Calculated properties

α-quartz SiO2(0001) with 9.7 OH per nm², all in geminal Si(OH)2 pairs, etch step (*O)2SiF2 + H2O(g) → (*O)SiF2(OH) + *OH (H2O breaking the Si-O back bond), in-plane supercell area: 1.44 nm2 | transition-state theory on ωB97M-V//r2SCAN+rVV10 (remark: r2SCAN+rVV10 missed its lab check on barriers) | log10 of the rate of crossing the barrier in s⁻¹ (from the gas at 1 Torr, per free site, 250 °C): -5.8 | log10 of the rate of crossing the barrier in s⁻¹ (from the gas at 1 Torr, per free site, 600 °C): -2.7 | log10 of the rate constant of crossing the barrier in s⁻¹ (from the adsorbed state, 25 °C): -11.9 | log10 of the rate constant of crossing the barrier in s⁻¹ (from the adsorbed state, 250 °C): -1.9 | log10 of the rate constant of crossing the barrier in s⁻¹ (from the adsorbed state, 600 °C): 3.4
Si(110), with one H on each top Si atom, etch step H2O2(g) → H2O (near the surface, with no covalent bond to it) + O (on the site's own Si and its neighbour Si), with the surface's Si-Si (the named bond) parted (the first reaction of H2O2 near the Si-Si chain bond of (*Si)(*SiH)SiF2; once the site has reacted with 1 HF), 1.25 nm² cell | transition-state theory on HSE06-D3(BJ)//r2SCAN+rVV10 (remark: r2SCAN+rVV10 missed its lab check on barriers; another bond may react more easily) | log10 of the rate of crossing the barrier in s⁻¹ (from the gas at 1 Torr, per free site, 25 °C): -4.7 | log10 of the rate of crossing the barrier in s⁻¹ (from the gas at 1 Torr, per free site, 250 °C): -2.0 | log10 of the rate of crossing the barrier in s⁻¹ (from the gas at 1 Torr, per free site, 600 °C): -0.3 | log10 of the rate constant of crossing the barrier in s⁻¹ (from the adsorbed state, 25 °C): 1.5 | log10 of the rate constant of crossing the barrier in s⁻¹ (from the adsorbed state, 250 °C): 5.8 | log10 of the rate constant of crossing the barrier in s⁻¹ (from the adsorbed state, 600 °C): 8.1
H-terminated Si(001)-(2×1), reaction BCl3(g) + H* → BCl2* + HCl(g) (exchange with a surface group; the two bonds swap partners) at a surface Ge atom next to Si, 2.36 nm² simulation cell | transition-state theory on ωB97M-V//r2SCAN+rVV10 with a CCSD(T) cluster correction (remark: not checked against measurements) | log10 of the rate of crossing the barrier in s⁻¹ (from the gas at 1 Torr, per free site, 400 °C): -7.7 | log10 of the rate of crossing the barrier in s⁻¹ (from the gas at 1 Torr, per free site, 600 °C): -5.3 | log10 of the rate of crossing the barrier in s⁻¹ (from the gas at 1 Torr, per free site, 800 °C): -3.8 | log10 of the rate of crossing the barrier in s⁻¹ (from the gas at 1 Torr, per free site, 1000 °C): -2.7 | log10 of the rate constant of crossing the barrier in s⁻¹ (from the adsorbed state, 400 °C): 0.7 | log10 of the rate constant of crossing the barrier in s⁻¹ (from the adsorbed state, 600 °C): 3.4
H/GaN(0001), with the reaction site excluded from the H coverage, reaction Al(CH3)3(g) + NH2* → NH(Al(CH3)2)* + CH4(g) (exchange with a surface group; the two bonds swap partners) at a surface Ga atom, θ(H) = 3/4, H adsorbed on a neighbouring Ga atom, in-plane cell area 1.05 nm² | transition-state theory on r2SCAN+rVV10 (remark: not checked against measurements; other bonds change too; the surface rearranged as it relaxed) | log10 of the rate of crossing the barrier in s⁻¹ (from the gas at 1 Torr, per free site, 700 °C): 2.3 | log10 of the rate of crossing the barrier in s⁻¹ (from the gas at 1 Torr, per free site, 900 °C): 1.9 | log10 of the rate of crossing the barrier in s⁻¹ (from the gas at 1 Torr, per free site, 1100 °C): 1.6
clean Ge(001)-(2×1), reaction SiH3Cl(g) → SiH2Cl* + H* (dissociative adsorption) at neighbouring atoms of two dimers in one row (bare Ge and bare Ge), 2.56 nm² simulation cell | transition-state theory on RPBE//r2SCAN+rVV10 (remark: r2SCAN+rVV10 missed its lab check on barriers) | log10 of the rate of crossing the barrier in s⁻¹ (from the gas at 1 Torr, per free site, 300 °C): -4.1 | log10 of the rate of crossing the barrier in s⁻¹ (from the gas at 1 Torr, per free site, 400 °C): -3.2 | log10 of the rate of crossing the barrier in s⁻¹ (from the gas at 1 Torr, per free site, 500 °C): -2.6
hydroxylated α-Al2O3(0001), with 15.3 bridging OH per nm², reaction O-H* + SiHCl3 → O-SiHCl2* + HCl (first ligand exchange), 1.37 nm² cell | transition-state theory on ωB97M-V//r2SCAN+rVV10 (remark: r2SCAN+rVV10 missed its lab check on barriers) | log10 of the rate of crossing the barrier in s⁻¹ (from the gas at 1 Torr, per free site, 100 °C): -0.7 | log10 of the rate of crossing the barrier in s⁻¹ (from the gas at 1 Torr, per free site, 200 °C): -0.4 | log10 of the rate of crossing the barrier in s⁻¹ (from the gas at 1 Torr, per free site, 300 °C): -0.2 | log10 of the rate of crossing the barrier in s⁻¹ (from the gas at 1 Torr, per free site, 400 °C): 0.0 | log10 of the rate constant of crossing the barrier in s⁻¹ (from the adsorbed state, 100 °C): 4.6 | log10 of the rate constant of crossing the barrier in s⁻¹ (from the adsorbed state, 200 °C): 6.1